Calculated properties

aqueous conversion of [In(C5H7NO4)(H2O)3]⁺ (distorted octahedral, singlet, ligand bound by 1 amine N and 2 carboxyl O) to [In(C5H7NO4)(H2O)4]⁺ (pentagonal bipyramidal, singlet, ligand bound by 1 amine N and 2 carboxyl O), balanced by liquid water; ligand, in any protonation state: L-glutamate
functional: PBE0-D3(BJ)/SMD//B3LYP-D4 with no outer waters
remark: not checked against measurements
ΔG° at 25 °C: 29.3 kJ mol⁻¹